Computed values

At the r2SCAN ΔSCF on r2SCAN+rVV10 geometries level, a surface Mo atom (bonded to 10 Mo, and to N of the adsorbate; 0.1 Å above the adsorbate-free surface's top heavy atom; one of 2 alike) beside the adsorbed product of the step N2H4 → NHNH2* + H* (N2H4 dissociates at a bond to H) on clean Mo(110) (adsorbate coverage of 0.89 per nm²) (remark: the product may have lower forms) shows a core-level Mo 3d5/2 binding energy (from the Fermi level, calibrated to one measured line) of 227.77 eV, a core-level Mo 3d5/2 binding-energy shift (relative to the substrate's own line) of -0.12 eV, an initial-state part of the Mo 3d5/2 shift (relative to the substrate's own line) of -0.03 eV and a final-state (screening) part of the Mo 3d5/2 shift (relative to the substrate's own line) of -0.09 eV.